{"formula": "Zr3O3N2", "sg": "Cm", "case": "O on N's site, site 2a at 0.56 0 0.36, in the growth that favours it most", "xc": "r2SCAN with HSE06 band edges", "remark": "further charges may be stable", "energy of formation for net charge +1 with the electron chemical potential at the VBM [eV]": -2.44}
{"formula": "ScGa3N4", "sg": "Cm", "case": "C on N's site, site 2a at 0.31 0 0.3, in the growth that favours it most", "xc": "r2SCAN with HSE06 band edges", "energy of formation for net charge +3 with the electron chemical potential at the VBM [eV]": -0.41}
{"formula": "CaV2O6", "sg": "C2/m", "case": "V on Ca's site, in the growth that favours it most", "xc": "r2SCAN with HSE06 band edges", "energy of formation for net charge 0 with the electron chemical potential at the VBM [eV]": 0.88}
{"formula": "SrTiO₃", "sg": "P4mm, no. 99", "case": "Cl-on-O substitution, 1b (0.5 0.5 0.02), allowed μ_i giving the lowest defect E_form", "xc": "r2SCAN with HSE06 band edges", "remark": "further charges may be stable; By its imaginary polar vibration the perfect crystal would distort at 0 K, and these numbers are for the undistorted form", "energy of formation for net charge +1 with the electron chemical potential at the VBM [eV]": -0.90}
{"formula": "ZrO2", "sg": "Pca21", "case": "C on Zr's site, in the growth that favours it most", "xc": "r2SCAN with HSE06 band edges", "remark": "further charges may be stable", "energy of formation for net charge +4 with the electron chemical potential at the VBM [eV]": -1.23, "energy of formation for net charge +3 with the electron chemical potential at the VBM [eV]": -0.57, "energy of formation for net charge +2 with the electron chemical potential at the VBM [eV]": 0.24, "energy of formation for net charge +1 with the electron chemical potential at the VBM [eV]": 1.05, "energy of formation for net charge 0 with the electron chemical potential at the VBM [eV]": 1.98, "energy of formation for net charge -1 with the electron chemical potential at the VBM [eV]": 6.71}
{"formula": "cubic perovskite BaSnO₃", "case": "Cl-on-O substitution, at the chemical potential limit most favorable to the defect", "xc": "r2SCAN with HSE06 band edges", "remark": "further charges may be stable", "energy of formation for net charge +1 with the electron chemical potential at the VBM [eV]": 0.18}
{"formula": "kyanite-type Al₂GeO₅", "case": "Sb-on-Ge substitution, 2i site at (0.21, 0.7, 0.07), under the growth conditions most favorable for the defect", "xc": "r2SCAN with HSE06 band edges", "energy of formation for net charge +1 with the electron chemical potential at the VBM [eV]": -1.34, "energy of formation for net charge 0 with the electron chemical potential at the VBM [eV]": 2.67, "energy of formation for net charge -1 with the electron chemical potential at the VBM [eV]": 7.15}
{"formula": "Sr2RhSbO6", "sg": "P21/c", "case": "W on Sb's site, in the growth that favours it most", "xc": "r2SCAN with HSE06 band edges", "remark": "further charges may be stable", "energy of formation for net charge +1 with the electron chemical potential at the VBM [eV]": -1.25, "energy of formation for net charge 0 with the electron chemical potential at the VBM [eV]": 0.68}
{"formula": "La₂Si₂O₇", "sg": "P1, no. 1", "case": "Fe-on-La substitution, 1a (0.06, 0.53, 0.48), allowed μ_i giving the lowest defect ΔH_f", "xc": "r2SCAN with HSE06 band edges", "remark": "further charges may be stable", "energy of formation for net charge 0 with the electron chemical potential at the VBM [eV]": 1.47}
{"formula": "Ba₄O₃", "sg": "P-43m, no. 215", "case": "O monovacancy, at the chemical potential limit most favorable to the defect", "xc": "r2SCAN+rVV10 with HSE06 band edges", "remark": "further charges may be stable", "energy of formation for net charge -1 with the electron chemical potential at the VBM [eV]": 0.30}
{"formula": "Ba₂LaSbO₆", "sg": "R-3, no. 148", "case": "Y-on-Ba substitution, at the chemical potential limit most favorable to the defect", "xc": "r2SCAN with HSE06 band edges", "energy of formation for net charge +1 with the electron chemical potential at the VBM [eV]": -0.84, "energy of formation for net charge -1 with the electron chemical potential at the VBM [eV]": 7.70}
{"formula": "Nd(SO₄)(OH)", "sg": "P2₁/c, no. 14", "case": "H self-interstitial, at the chemical potential limit most favorable to the defect", "xc": "r2SCAN with HSE06 band edges", "energy of formation for net charge -1 with the electron chemical potential at the VBM [eV]": 6.63}
{"formula": "CdGeN2", "sg": "I-42d", "case": "interstitial Ge, in equilibrium with the phases into which the crystal would decompose", "xc": "r2SCAN with HSE06 band edges", "remark": "further charges may be stable", "energy of formation for net charge +4 with the electron chemical potential at the VBM [eV]": 0.02, "energy of formation for net charge +3 with the electron chemical potential at the VBM [eV]": 0.93, "energy of formation for net charge +2 with the electron chemical potential at the VBM [eV]": 1.90}
{"formula": "In₂Ti₂O₇", "sg": "C2/m, no. 12", "case": "Ti monovacancy, at the chemical potential limit most favorable to the defect", "xc": "r2SCAN with HSE06 band edges", "remark": "further charges may be stable", "energy of formation for net charge +4 with the electron chemical potential at the VBM [eV]": -0.04}
{"formula": "SrBi₂O₆", "sg": "P-31m, no. 162", "case": "Cl-on-O substitution, atomic chemical potentials pinned by the products of host decomposition", "xc": "r2SCAN with HSE06 band edges", "remark": "further charges may be stable", "energy of formation for net charge +1 with the electron chemical potential at the VBM [eV]": -0.40}
{"formula": "AlSnSbO₆", "sg": "P-31c, no. 163", "case": "Nb-on-Sn substitution, at the chemical potential limit most favorable to the defect", "xc": "r2SCAN with HSE06 band edges", "remark": "further charges may be stable", "energy of formation for net charge +1 with the electron chemical potential at the VBM [eV]": -2.42, "energy of formation for net charge 0 with the electron chemical potential at the VBM [eV]": 0.76}
{"formula": "LaYTe₃", "sg": "Cmcm, no. 63", "case": "La self-interstitial, at the chemical potential limit most favorable to the defect", "xc": "r2SCAN+rVV10 with HSE06 band edges", "remark": "further charges may be stable", "energy of formation for net charge +3 with the electron chemical potential at the VBM [eV]": 0.72, "energy of formation for net charge +2 with the electron chemical potential at the VBM [eV]": 1.09, "energy of formation for net charge +1 with the electron chemical potential at the VBM [eV]": 1.57, "energy of formation for net charge 0 with the electron chemical potential at the VBM [eV]": 2.12}
{"formula": "La₅O₂NS₄", "sg": "C2/m, no. 12", "case": "S monovacancy, 4i site at (0.34, 0, 0.76), under the growth conditions most favorable for the defect", "xc": "r2SCAN with HSE06 band edges", "remark": "further charges may be stable", "energy of formation for net charge +1 with the electron chemical potential at the VBM [eV]": -0.77}
{"formula": "BaHfSi₃O₉", "sg": "P-6c2, no. 188", "case": "Nb-on-Hf substitution, at the chemical potential limit most favorable to the defect", "xc": "r2SCAN with HSE06 band edges", "energy of formation for net charge +1 with the electron chemical potential at the VBM [eV]": -3.93, "energy of formation for net charge 0 with the electron chemical potential at the VBM [eV]": 0.39, "energy of formation for net charge -1 with the electron chemical potential at the VBM [eV]": 5.86}
{"formula": "TiSn3O8", "sg": "Immm", "case": "Sb on Sn's site, site 2b at 0 0.5 0.5, in the growth that favours it most", "xc": "r2SCAN with HSE06 band edges", "energy of formation for net charge 0 with the electron chemical potential at the VBM [eV]": 0.24}
{"formula": "Ba5SrO6", "sg": "C2/m", "case": "Cl on O's site, site 8j at 0.24 0.34 0.74, in the growth that favours it most", "xc": "r2SCAN with HSE06 band edges", "remark": "further charges may be stable", "energy of formation for net charge +1 with the electron chemical potential at the VBM [eV]": -2.34, "energy of formation for net charge 0 with the electron chemical potential at the VBM [eV]": 1.13}
{"formula": "Bi₂MgO₆", "sg": "P4₂/mnm, no. 136", "case": "Bi-on-Mg antisite defect, atomic chemical potentials pinned by the products of host decomposition", "xc": "r2SCAN with HSE06 band edges", "remark": "further charges may be stable; Its formation energy is below zero at every Fermi level, so either the crystal takes up this defect in bulk, or a competing phase that would limit it isn't listed", "energy of formation for net charge +2 with the electron chemical potential at the VBM [eV]": -2.42}
{"formula": "GaAl₃O₆", "sg": "P-1, no. 2", "case": "Ga self-interstitial, at the chemical potential limit most favorable to the defect", "xc": "r2SCAN with HSE06 band edges", "remark": "further charges may be stable", "energy of formation for net charge +2 with the electron chemical potential at the VBM [eV]": -0.73}
{"formula": "rutile SnO₂", "sg": "P4₂/mnm, no. 136", "case": "B at an interstitial site, at the chemical potential limit most favorable to the defect", "xc": "r2SCAN with HSE06 band edges", "remark": "further charges may be stable", "energy of formation for net charge +3 with the electron chemical potential at the VBM [eV]": -5.89, "energy of formation for net charge +2 with the electron chemical potential at the VBM [eV]": -3.27, "energy of formation for net charge +1 with the electron chemical potential at the VBM [eV]": -0.53, "energy of formation for net charge 0 with the electron chemical potential at the VBM [eV]": 2.29}